r2SCAN+U gives pyrochlore Dy2O7V2 an electrons per atom (filled shells, Dy 5d) of 1.2, a band centre from the valence band top (filled shells, Dy 5d) of -4.22 eV, an electrons per atom (filled shells, V 3d) of 2.9, a band centre from the valence band top (filled shells, V 3d) of -3.43 eV, an electrons per atom (filled shells, O 2p) of 4.9 and a band centre from the valence band top (filled shells, O 2p) of -3.54 eV.